transition-state theory on ωB97M-V//r2SCAN+rVV10 predicts that the reaction O-H* + LaCp3 → O-La(C5H5)2* + CpH (LaCp3 = tris(cyclopentadienyl)lanthanum) at a full inhibitor layer of (dimethylamino)trimethylsilane (bound by SiMe3(NMe2) + H* → SiC3H9* + C2H7N; 2.8 per nm²), less one molecule per cell, on a-SiO2 with a surface OH coverage of 4.1 per nm² (10 Pa gas pressure, 1.45 nm² cell) (remark: not checked against measurements; one patch of a glass that a learned potential made; the slab has a lower form; with estimated vibrations) has an Arrhenius activation energy of the reaction from the adsorbed state at 250 °C of 0.76 eV, a log10 of the first-order rate constant for reaction of the adsorbed species, in s⁻¹, at 250 °C of 4.1, a base-10 logarithm of the reverse rate coefficient in s⁻¹ at 250 °C of 6.5 and a log10 of the reaction probability at 250 °C of -2.9.
transition-state theory on HSE06-D3(BJ)//r2SCAN+rVV10 predicts that the reaction C2H3O2* + H2O → AcOH + OH* at a full inhibitor layer of acetic acid (bound by AcOH + OH* → C2H3O2* + H2O; 6.7 per nm²) on a-HfO2 with a surface OH coverage of 6.7 per nm² (10 Pa gas pressure, 1.19 nm² cell) (remark: r2SCAN+rVV10 missed its lab check on layers' densities and losses; a lower path may exist; an unconfirmed saddle; one patch of a glass that a learned potential made; the top comes before the co-reactant splits; with estimated vibrations) has an Arrhenius activation energy of the reaction from the adsorbed state at 250 °C of 1.24 eV, a log10 of the first-order rate constant for reaction of the adsorbed species, in s⁻¹, at 250 °C of 2.7, a base-10 logarithm of the reverse rate coefficient in s⁻¹ at 250 °C of 10.2 and a log10 of the reaction probability at 250 °C of -8.7.
transition-state theory on r2SCAN+rVV10 predicts that the reaction CCTBA → Co2(CO)5(C6H10)* + CO* (CCTBA = dicobalt hexacarbonyl tert-butylacetylene) at a full inhibitor layer of aniline (bound by aniline → C6H6N* + ½ H2; 5.4 per nm²), less one molecule per cell, on bare Cu(111) surface (10 Pa gas pressure, 1.48 nm² cell) (remark: not checked against measurements; a higher saddle may lie on the way; a surface atom is drawn up, over an unknown barrier; an unconfirmed saddle; with estimated vibrations) has an Arrhenius activation energy of the reaction from the adsorbed state at 250 °C of 2.97 eV, a log10 of the frequency factor for reaction of the adsorbed molecule in s⁻¹ at 250 °C of 14.6, a log10 of the first-order rate constant for reaction of the adsorbed species, in s⁻¹, at 250 °C of -14.0 and a log10 of the forward rate per site in s⁻¹ at 250 °C, ignoring the reverse reaction of -22.3.
transition-state theory on rev-vdW-DF2//r2SCAN+rVV10 gives the reaction Ru(EtCp)* + H2 → RuH(EtCp)* + H* (with that H on an atom that held the fragment) on TiN(111), with a full layer of O in the places of the next N, and H on one O in three, carrying the product of O-H* + Ru(EtCp)(NC4H4) → O-Ru(EtCp)* + pyrrole (10 Pa gas pressure, 0.93 nm² cell) (remark: not checked against measurements; the precursor's own reaction is doubtful) an Arrhenius activation energy of the reaction from the adsorbed state at 250 °C of 0.67 eV, a log10 of the first-order rate constant for reaction of the adsorbed species, in s⁻¹, at 250 °C of 4.9, a base-10 logarithm of the reverse rate coefficient in s⁻¹ at 250 °C of 12.4 and a log10 of the forward rate per site in s⁻¹ at 250 °C, ignoring the reverse reaction of -2.8.
transition-state theory on optB88-vdW//r2SCAN+rVV10 predicts that the reaction HfCp(OMe)3 → C8H13HfO3* + H* (by C-H scission; HfCp(OMe)3 = (cyclopentadienyl)trimethoxohafnium) at a full inhibitor layer of butanethiol (bound by BuSH → C4H9S* + ½ H2; 6.1 per nm²) on bare W(110) surface (10 Pa gas pressure, 1.48 nm² cell) (remark: not checked against measurements; from a constrained structure, not a true saddle; the inhibitors move aside, over an unknown barrier; with estimated vibrations) has an Arrhenius activation energy of the reaction from the adsorbed state at 250 °C of 5.77 eV, a log10 of the first-order rate constant for reaction of the adsorbed species, in s⁻¹, at 250 °C of -48.5 and a log10 of the reaction probability at 250 °C of -62.2.
transition-state theory on optB88-vdW//r2SCAN+rVV10 gives the reaction NiCp2 → C10H9Ni* + H* (by C-H scission; NiCp2 = bis(cyclopentadienyl)nickel) at a full inhibitor layer of (dimethylamino)trimethylsilane (bound by SiMe3(NMe2) → SiC5H14N* + ½ H2; 1.9 per nm²), less one molecule per cell, on bare Ru(0001) (1.57 nm² cell, gas at 10 Pa) (remark: not checked against measurements; a higher saddle may lie on the way; with estimated vibrations) an Arrhenius activation energy of the reaction from the adsorbed state at 250 °C of 1.08 eV, a log10 of the first-order rate constant for reaction of the adsorbed species, in s⁻¹, at 250 °C of 2.7, a base-10 logarithm of the reverse rate coefficient in s⁻¹ at 250 °C of -0.2 and a log10 of the reaction probability at 250 °C of 0.0.